First-principles data

| Crystal | Space group | Case | Theory | Result |
|---|---|---|---|---|
| ZnLa2GeN4 | P2_1/m, no. 11 | - | r2SCAN | E_f -0.96 eV per atom |
| CaWO4 | I41/a | temperature: 300 | PET-MAD, anharmonic (SCPH), on a structure that the potential relaxed and DFT didn't | static ω_min in the supercell (SCPH, ML potential, T = 300 K) 53 cm-1; lowest cell-doubling ω_static (SCPH, 300 K, MLIP) 53 cm-1; SCPH anharmonicity score at 300 K computed with a machine-learned interatomic potential 0.20; vibrational free energy F_vib at T = 300 K (SCPH, ML potential) 38.0 meV atom⁻¹; dynamical stabilization temperature (SCPH, machine-learned potential) 0.0 K |